Ce4TiO4Se4 (space group C2/m); r2SCAN meta-GGA; field gradient Vzz (Ti) -9.82 ×10²¹ V/m²; field gradient's asymmetry (Ti) 0.17; quadrupole coupling size (Ti) 58.7 MHz; highest NQR line (Ti) 12.5 MHz
CaCo4(TeO3)4Cl2 (space group C2/c); r²SCAN+U+rVV10; elastic constant (C46) -9.3 GPa
Sc2Cr2Co15 intermetallic (space group R-3m); r2SCAN meta-GGA; electrons per atom (filled shells, Sc 3d) 1.9; band centre from the Fermi level (filled shells, Sc 3d) -2.38 eV; electrons per atom (filled shells, Cr 3d) 5.1; band centre from the Fermi level (filled shells, Cr 3d) -2.28 eV; electrons per atom (filled shells, Co 3d) 7.8; band centre from the Fermi level (filled shells, Co 3d) -2.88 eV
Na2TlAgBr6 (space group R3); r²SCAN + SOC; r2SCAN gap with the coupling 0.74 eV
Rb2RhNp3O12 (rubidium rhodium neptunium oxide) (space group P-1); r²SCAN shifted to the HSE06 gap; refractive index at long wavelengths 2.27; electronic permittivity 5.15; refractive index at 589 nm 2.22; birefringence at long wavelengths 0.281; birefringence at 589 nm 0.057; onset of direct absorption at 1 per μm 1.53 eV
La5Ir2Sn2 intermetallic (space group Cmce); r2SCAN meta-GGA; states at the Fermi level 0.76 per eV per atom
ZrNi2Ge2 (zirconium nickel germanide) (space group P4/nmm); r2SCAN meta-GGA; resistivity times mean free path along worst axis 21.4 ×10⁻¹⁶ Ω m²
Sr3In (space group P4/mmm); r2SCAN meta-GGA; wavelength (dip in reflectance) 420 nm; reflectance (dip in reflectance) 36 %
CoPd6Ag intermetallic (space group P4/mmm); r2SCAN meta-GGA; nearest neighbours (Co–Pd) 2.70 Å; nearest neighbours (Pd–Pd) 2.70 Å; nearest neighbours (Pd–Ag) 2.76 Å
LaPdAsO (space group P4/nmm); r2SCAN meta-GGA; bulk modulus 90 GPa
YInTeO6 (space group P-31c); r2SCAN meta-GGA; formation energy -2.2 eV per atom
K3Nb3Si2O13 (space group P-62c); r2SCAN meta-GGA; mean Bader basin volume (K) 18.2 Å³; mean Bader basin volume (Nb) 8.9 Å³; mean Bader basin volume (Si) 2.7 Å³; mean Bader basin volume (O) 15.0 Å³
PaI4Cl (space group I4/m); r²SCAN+rVV10; electron density of states mass 21 m_e; effective density of conduction states at 300 K 2.4e+21 per cm³; distance to the next conduction band 0.00 eV; hole mass 3.7 m_e; hole density of states mass 6.5 m_e; effective density of valence states at 300 K 4.2e+20 per cm³
Mg8Pd2Pt (space group C2/m); r2SCAN meta-GGA; calculated band gap with spin-orbit coupling 0.00 eV
CaCu5-type LaCo5; r2SCAN meta-GGA; density 8.18 g/cm³; vs expt.: density 8.05 g/cm³ (CaCu5 type)
Tl2PoCl6 (space group P21/c); r²SCAN+rVV10; volume 29 Å³ per atom